How well do first-principles methods describe Mg2Cu3Ge (P63/mmc)?

Lattice constant a: calculated: r2SCAN meta-GGA 5.008 Å | experiment: 5.058 Å (Cu3Mg2Si type, hexagonal, single crystal)
Lattice constant c: calculated: r2SCAN meta-GGA 7.97 Å | experiment: 8.051 Å (Cu3Mg2Si type, hexagonal, single crystal)